Calculated properties

AlInO4Zn (Imma, orthorhombic), -4.5% axial strain along [010] at fixed cross-section by DFT-r2SCAN → theoretical band gap 3.1 eV
BiGaO6Sr2 (Fm-3m, cubic), at the lattice parameters of Sr2GaTaO6 by PW91 → theoretical band gap 0.0 eV
F8GePb2Sn (P4mm, tetragonal) by HSE06@PBE → theoretical band gap 4.4 eV
Sc2Se2Te, 2D form by LDA (VWN) → theoretical band gap 0.6 eV
O8TiZr3 (Amm2, orthorhombic), at a pressure of 12 GPa by HSEsol → theoretical band gap 4.4 eV
demicheleite-(I) (BiSI) (Pnma), -1.5% uniaxial strain along [010] by PBE0@PBE → theoretical band gap 3.1 eV; vs measured: unstrained BiSI (Pnma): optical gap 1.56 eV (light polarised E parallel to c)
N5Nb4Zr (Immm, orthorhombic) by revPBE → theoretical band gap 0.0 eV
Bi2Ni3Sn2 (Cm, monoclinic), uniaxially strained by +2% along [100] by DFT-PBE → theoretical band gap 0.0 eV
SnGe2Si3N8 (C2/m) by HSE06@PBE → theoretical band gap 2.5 eV
NbW2MoSe8 (Pmm2), +1.5% biaxial strain in the (010) plane by DFT-PBE → theoretical band gap 0.0 eV
S4TiZr (P-4m2, tetragonal) by DFT-PBE → theoretical band gap 0.2 eV
MgSiP2 (magnesium silicon phosphide) (P3m1, trigonal) by AM05 → theoretical band gap 0.0 eV; vs measured: MgSiP2 (chalcopyrite, I-42d): band gap 2.03 eV
NiSi2 (Fm-3m), at 4 GPa by DFT-r2SCAN → theoretical band gap 0.0 eV
Nb2SSe2Te (P3m1, trigonal), P3m1 configuration, 8% heteroatomic pairs by rev-vdW-DF2 → theoretical band gap 0.0 eV
K2SnCl6 (Fm-3m) by HSE06@PBE → theoretical band gap 3.6 eV
AsCaIn (P63/mmc, hexagonal) by DFT-HSE06 → theoretical band gap 0.0 eV